DFT results

## LaYO3 in P3m1
PBE0 results
computed energy gap: 6.34 eV

## orthorhombic CuScSTe in Pmm2, #25, uniaxial strain ε = -2% along [001]
DFT-LDA results
computed energy gap: 0.00 eV

## trigonal MoWSTe3 in P3m1, #156, uniaxial strain ε = -2.4% along [1-100]
B3PW91 results
computed energy gap: 1.13 eV

## BiMnSbTe4, 2D form, ε_biax = +2.4% in plane
r²SCAN+rVV10 results
computed energy gap: 0.70 eV

## monoclinic ordered Sn0.75Ge0.25O in Cm, #8, at a pressure of 8 GPa
rev-vdW-DF2 results
computed energy gap: 0.99 eV

## SnVS4, 2D form, ε_biax = +1.5% in plane
DFT-LDA results
computed energy gap: 0.00 eV

## triclinic HgMgAg2As2S6 in P1, #1
HSE06+D3(BJ) results
computed energy gap: 2.39 eV

## Hf2WMoN4 in P4mm
r²SCAN results
computed energy gap: 0.00 eV